| formula | space group | system | functional | result |
|---|---|---|---|---|
| L12 NbRh3 | - | biaxially strained by -3% in the (110) plane | DFT (r2SCAN) | volumetric mass density 12.00 g/cm^3; mean nearest-neighbour distance 2.652 Å; shortest Rh–neighbor distance in the first coordination shell 2.652 Å; longest Rh bond length in the first coordination shell 2.794 Å; lattice strain Δd/d0 of the (110) planes 2.198 % |
| ordered Sc0.125Al0.875N | P3m1 | - | DFT (r2SCAN) | atomic volume 10.9 A^3/atom |
| BeMg3SeTeS2 | Cm | -0.8% uniaxial strain along [010] | DFT-PBEsol | theoretical E_gap 2.43 eV |
| distrontium cuprate | Immm | - | SCAN | D(E) averaged from about 0.2 eV below to about 0.2 eV above EF 0.116 states/eV per atom |